Computed values

According to DFT-PBEsol, Pca2₁ Hf0.5Zr0.5O2 ((001) epitaxial film, -3% biaxial strain, alloy modeled by one Hf16Zr16O64 SQS) (remark: not checked against measurements) has a mean static permittivity (at fixed strain) of 22.0, a static permittivity normal to the film (at fixed strain) of 23.5, a mean optical permittivity of 5.35, a static permittivity along the long axis a (at fixed strain) of 19.3, a static permittivity along b (at fixed strain) of 23.2 and a static permittivity along the polar axis c (at fixed strain) of 23.5.
According to DFT-PBEsol, monoclinic P21/c ZrO2 co-doped with La (6.25%) and Nb (6.25%) on the cation sublattice (epitaxial constraint: polar phase (001), biaxial strain 0%, orientation of lowest energy for this phase, 1 SQS, Zr28La2Nb2O64) (remark: not checked against measurements) has a mean static permittivity (at fixed strain) of 22.6, a static permittivity normal to the film (at fixed strain, with its long axis along the film's normal and its twofold axis in the film's plane) of 18.2, a mean optical permittivity of 5.42, a lowest principal static permittivity (at fixed strain) of 18.0, a middle principal static permittivity (at fixed strain) of 24.3 and a highest principal static permittivity (at fixed strain) of 25.4.
At the DFT-PBEsol level, HfO2 (polar orthorhombic Pca2₁) doped with La on 18.8% of the cation sublattice and charge-balanced by vacancies on 4.69% of O sites (zero stress, one Hf26La6O61 special quasirandom structure (SQS)) (remark: the polar phase is strongly distorted) shows a mean static permittivity (at fixed strain) of 24.3, a static permittivity along the long axis a (at fixed strain) of 23.4, a static permittivity along b (at fixed strain) of 23.9 and a static permittivity along the polar axis c (at fixed strain) of 25.5.
According to DFT-PBEsol, Ga-doped monoclinic Hf0.5Zr0.5O2 (P21/c) with Ga on 12.5% of cation sites and charge-compensating vacancies on 3.12% of O sites (epitaxial constraint: polar phase (001), biaxial strain +2%, orientation of lowest energy for this phase, 1 SQS, Hf14Zr14Ga4O62) (remark: not checked against measurements) has a mean static permittivity (at fixed strain) of 18.9, a static permittivity normal to the film (at fixed strain, with its long axis in the film's plane and its twofold axis in the film's plane) of 20.9, a mean optical permittivity of 4.98, a lowest principal static permittivity (at fixed strain) of 16.8, a middle principal static permittivity (at fixed strain) of 18.9 and a highest principal static permittivity (at fixed strain) of 20.9.
At the DFT-PBEsol level, TiO2 in the rutile structure (film orientation: (111), strain: 25% of full match to IrO2, space group: C2/m, axes: ideal rutile cell with a ≤ b, single domain, temperature: 0 K, fixed strain) (remark: the same calculation in r2SCAN+rVV10 missed its lab check; its symmetry isn't settled; undoped rutile TiO2 comes out much too soft) shows a mean static permittivity of 378, a static permittivity normal to the film of 441, a static permittivity along a of 219, a static permittivity along b of 219 and a static permittivity along c of 700.
According to r2SCAN+rVV10, monoclinic (P21/c) ZrO2 with Ti on 18.8% of the cation sites (stress-free, one quasi-random Zr26Ti6O64 cell) has a mean static permittivity (at fixed strain) of 22.8, a lowest principal static permittivity (at fixed strain) of 17.4, a middle principal static permittivity (at fixed strain) of 23.6 and a highest principal static permittivity (at fixed strain) of 27.4.
At the r2SCAN+rVV10 level, Mg-doped, O-deficient tetragonal HfO2 (P42/nmc) with Mg on 3.12% of cation sites and compensating vacancies on 1.56% of O sites (epitaxial constraint: polar phase (001), biaxial strain -1%, orientation of lowest energy for this phase, 1 SQS, Hf31MgO63) (remark: this method missed its lab check; the tetragonal cell is distorted, and is tetragonal only on average) shows a mean static permittivity (at fixed strain) of 26.7, a static permittivity normal to the film (at fixed strain, with its fourfold axis in the film's plane) of 31.8, a lowest principal static permittivity (at fixed strain) of 20.0, a middle principal static permittivity (at fixed strain) of 25.6 and a highest principal static permittivity (at fixed strain) of 34.4.
According to DFT (LDA), Al-doped monoclinic Hf0.5Zr0.5O2 (P21/c) with Al on 6.25% of cation sites and charge-compensating vacancies on 1.56% of O sites (epitaxial constraint: polar phase (111), biaxial strain +2%, orientation of lowest energy for this phase, 1 SQS, Hf15Zr15Al2O63) (remark: not checked against measurements) has a mean static permittivity (at fixed strain) of 19.8, a static permittivity normal to the film (at fixed strain, with its long axis at about 55° to the film's normal, its twofold axis at about 55° to the film's normal and the normal within its obtuse angle) of 19.5, a mean optical permittivity of 5.19, a lowest principal static permittivity (at fixed strain) of 16.8, a middle principal static permittivity (at fixed strain) of 20.3 and a highest principal static permittivity (at fixed strain) of 22.4.